| compound | symmetry | system | theory | total magnetic moment per atom [μB/atom] | lab value |
|---|---|---|---|---|---|
| BaLaMn$_{2}$O$_{6}$ | P4/mmm, tetragonal | ferromagnetic (001) planes stacked antiferromagnetically | LDA | 0.00 | BaLaMn2O6 (A-site ordered perovskite, tetragonal, P4/mmm): saturation moment per atom 0.6 μB (in 5 T field, magnetization) |
| CrFeCo4Ge2 | R-3m | - | PBEsol | 1.24 | - |
| Ho$_{3}$LaN$_{4}$ | Pm$\bar{3}$m, cubic | - | PBEsol | 1.50 | - |
| CrFePtNi | Pmm2 | +0.75% biaxial strain in the (100) plane | PBEsol | 0.00 | - |